## YSc₂InN₄ (yttrium scandium indium nitride) in Pmmm, orthorhombic, neutral native N interstitial, simulation box of 32 atoms
DFT-r2SCAN results
net spin moment of the cell: 1 μB
largest spin moment on one atom: 0.293 μB